Compound; Space group; System; Method; Remark; Ti 2p core-level binding energy shift relative to substitutional Ti on the Mg site in charge state +2 [eV]
MgO; Fm-3m; titanium-sodium pair (TiMg–NaMg), charge +1, atom: Ti with 6 O at 1.93 to 2.04 Å, part of the defect; HSE06 ΔSCF on r2SCAN geometries; such values missed their lab check, which had only other elements; -0.50